## ZnCdTaN₃ (C2/m)
DFT-PBEsol results
remark: doubtful: the cell and its end members may not have kept one structure
mixing energy relative to Cd₂TaN₃ and Zn₂TaN₃ in the C2/m structure: 7.587 meV per atom

## ZnCd₃Ta₂N₆ (C2/m)
PET-OMAD-S (machine-learned potential) results
remark: doubtful: the cell and its end members may not have kept one structure
mixing energy relative to Cd₂TaN₃ and Zn₂TaN₃ in the C2/m structure: 8.132 meV per atom